Calculations on VNbO$_{4}$ (space group I4$_{1}$md) with DFT (PBEsol) yield an electronic density of states near the Fermi level (within about 0.4 eV) of 0.407 states/eV per atom, a spin polarisation near the Fermi level of 76.11 % and a max. atomic spin moment m$_{s}$ of 1.285 μ_B.